{"formula": "amorphous Ru50Zr50 with one Zr atom replaced by Pd", "case": "mean value over the sites sampled", "xc": "r²SCAN", "remark": "a learned potential made the glass", "QTAIM charge of Pd [e]": -0.75, "QTAIM atomic volume of Pd [Å³]": 19.2, "Pd magmom [Bohr magnetons]": 0, "minimum interatomic distance to Pd [Å]": 2.73}
{"formula": "CW2", "sg": "P-31m, #162", "case": "Pd diffusion via vacancies, substitutional on the W site, paired with V_W", "xc": "r²SCAN", "Q_B(Pd, TS) from Bader charge analysis [e]": -0.28, "magnetic moment of Pd at the transition state [Bohr magnetons]": 0, "defect relaxation volume in the saddle-point configuration [Å³]": -2.8, "shortest Pd–C separation in the transition-state geometry [Å]": 2.21, "shortest Pd–W separation in the transition-state geometry [Å]": 2.71}
{"formula": "NbSi2", "sg": "P6_222, #180", "case": "Pd diffusion via vacancies, substitutional on the Nb site, paired with V_Nb", "xc": "r²SCAN", "Q_B(Pd, TS) from Bader charge analysis [e]": -0.60, "magnetic moment of Pd at the transition state [Bohr magnetons]": 0, "defect relaxation volume in the saddle-point configuration [Å³]": 1.9, "shortest Pd–Si separation in the transition-state geometry [Å]": 2.55, "shortest Pd–Nb separation in the transition-state geometry [Å]": 3.02}
{"formula": "amorphous Ru70Ta30 with one added Pd atom", "case": "largest interstitial voids as initial sites, relaxed, arithmetic mean over sites", "xc": "r²SCAN", "remark": "a learned potential made the glass", "Bader charge of Pd at the transition state of the easiest hop [e]": -0.66, "atoms-in-molecules (AIM) volume of Pd at the saddle of the easiest diffusion jump [Å³]": 16.4, "magnetic moment of Pd at the easiest hop's saddle [Bohr magnetons]": 0, "first-neighbor distance of Pd at the saddle of the hop with the lowest activation energy [Å]": 2.55}
{"formula": "Mo3Si", "sg": "Pm-3n, #223", "case": "Pd diffusion via vacancies, substitutional on the Mo site, paired with V_Mo", "xc": "r²SCAN", "Q_B(Pd, TS) from Bader charge analysis [e]": -0.69, "magnetic moment of Pd at the transition state [Bohr magnetons]": 0, "defect relaxation volume in the saddle-point configuration [Å³]": -1.9, "shortest Pd–Si separation in the transition-state geometry [Å]": 2.48, "shortest Pd–Mo separation in the transition-state geometry [Å]": 2.59}
{"formula": "uncovered (111) face of palladium", "case": "surface Pd atom (bonded to 9 Pd, and to N and 3 Si of the adsorbate; 0.1 Å below the adsorbate-free surface's top heavy atom) beside reacted trisilylamine (split into H6NSi3 (on Pd) and 3 × H (on Pd)), coverage = 0.95/nm2", "xc": "r2SCAN on r2SCAN+rVV10 geometries", "remark": "other products may be lower", "ground-state q_Bader(Pd) [e]": -0.01, "Bader charge of Pd with the core hole (hole charge included) [e]": 0.20}